- one Al atom on a perfect, vacancy-free 1H-MoS2 ML sheet (freestanding), where it lands: r2SCAN+rVV10 (remark: the spin state depends on the k-mesh) Hirshfeld moment of Al 0.00 μB, net spin moment 1 μB
- lone Al atom on a free-standing graphene membrane with a 21.8° tilt grain boundary consisting of pentagons and heptagons, where it lands: r2SCAN+rVV10 (remark: the spin state depends on the k-mesh) Hirshfeld moment of Al 0.01 μB, net spin moment 0.51 μB
- 1T-SnS2 monolayer, free-standing, with adjacent upper-face and lower-face S vacancies at minimum separation and one Al atom, at its deepest site: r2SCAN+rVV10 (remark: the spin state depends on the k-mesh) Hirshfeld moment of Al 0.01 μB, net spin moment 1 μB
- 1T-ZrS2 monolayer, free-standing, with adjacent upper-face and lower-face S vacancies at minimum separation and one Al atom, at the transition state for passing through: r2SCAN+rVV10 (remark: the spin state depends on the k-mesh) Hirshfeld moment of Al 0.33 μB, net spin moment 3 μB
- one Al atom on a perfect, vacancy-free 1H-WSe2 ML sheet (freestanding), where it lands: r2SCAN+rVV10 (remark: the spin state depends on the k-mesh) Hirshfeld moment of Al 0.00 μB, net spin moment 1 μB